ordered Si$_{0.5}$Ge$_{0.5}$ (100) (I$\bar{4}$m2, No. 119), 5.9 Å film with H-terminated surfaces; GGA-PBEsol; IP: 4.66 eV
Al$_2$ScTa (100) (Pmn2$_1$, No. 31), d$_{slab}$ = 5.7 Å; BLYP; electronic density of states near the Fermi level (within about 0.2 eV): 0.922 states/eV per atom